{"compound": "Sr2TiMoO6", "space_group": "I4/m", "system": "-1% biaxial strain in the (110) plane", "method": "DFT (PBEsol)", "length of lattice vector c [Å]": 7.764, "ρ [g cm⁻³]": 5.804, "avg. NN distance r_NN [Å]": 2.099, "d_min(Mo–first shell) [Å]": 1.946, "d_max from Mo to its first coordination shell [Å]": 1.971, "lattice strain perpendicular to the (110) planes [%]": 0.549}
{"compound": "ordered LiTa0.5Nb0.5O3", "space_group": "R-3, no. 148", "system": "+4.5% biaxial strain in the (0001) plane", "method": "r2SCAN meta-GGA", "calculated band gap E_g [eV]": 3.06}
{"compound": "graphite (C)", "space_group": "P63/mmc", "system": "-2.4% biaxial strain in the (0001) plane, other dimensions held", "method": "GFN1-xTB (tight binding)", "strain energy per atom [meV/atom]": 49.64, "mean in-plane stress (negative in compression) [GPa]": -41.06}
{"compound": "K2NaMnF6", "space_group": "I4/mmm, no. 139", "system": "+2.4% biaxial strain in the (001) plane, other dimensions held", "method": "DFT (PBE)", "avg. NN distance r_NN [Å]": 2.206, "d_min(Na–first shell) [Å]": 2.260, "d_max from Na to its first coordination shell [Å]": 2.357}
{"compound": "θ-Ni2Si", "space_group": "P63/mmc", "method": "DFT (PBE)", "formation enthalpy [eV per atom]": -0.50, "experimental value": "Ni2Si (anti-PbCl2 type, low-temperature form, Pnma): formation enthalpy -132 kJ/mol (298 K)"}
{"compound": "In2GaN3", "space_group": "Cm", "system": "+2.4% uniaxial strain along [001]", "method": "PET-MAD-S 1.6+D3(BJ) (machine-learned potential)", "mean atomic volume [A^3/atom]": 14.1}
{"compound": "BiCuSO", "space_group": "P4/nmm, no. 129", "method": "optB88-vdW", "harmonic mean of the directional hole effective masses [m_e]": 0.788}
{"compound": "MgMnTe2", "space_group": "P-4m2, no. 115", "system": "+2.4% uniaxial strain along [001], other dimensions held", "method": "DFT-LDA", "net magnetization [μ_B/atom]": 0.00}
{"compound": "ordered GaP0.25As0.75", "space_group": "Amm2, no. 38", "method": "DFT (PBEsol)", "harmonic mean of the directional hole effective masses [m_e]": 0.105}
{"compound": "HfSTe", "system": "nanosheet, +1% biaxial strain in its plane", "method": "r2SCAN meta-GGA", "remark": "doubtful", "electron affinity [eV]": 4.51}
{"compound": "O3-potassium chromium disulfide", "method": "WC", "net magnetization [μ_B/atom]": 0.75}
{"compound": "La2SSe2", "space_group": "P-6m2, no. 187", "system": "+1.2% biaxial strain in the (10-10) plane", "method": "r2SCAN meta-GGA", "strain energy per atom [meV/atom]": 2.000, "mean in-plane stress (negative in compression) [GPa]": 0.794}